Simulation summary

| Compound | Symmetry | Method | Formation energy [eV/atom] |
|---|---|---|---|
| Cs2MnTiTe4 | Fddd, orthorhombic | r2SCAN+rVV10 | -1.0 |